Computed values

## In2MgGeO6 (R3, No. 146)
DFT-r2SCAN results
energy offset between the first and second valence bands: 0.00 eV

## ScGaMoO6 (scandium gallium molybdenum oxide) (P42nm, No. 102)
DFT-r2SCAN results
energy offset between the first and second valence bands: 0.26 eV

## C21H15FO2S (P21, No. 4)
r2SCAN+rVV10 results
energy offset between the first and second valence bands: 0.07 eV

## GaKGeO4 (P31c, No. 159)
DFT-r2SCAN results
energy offset between the first and second valence bands: 0.00 eV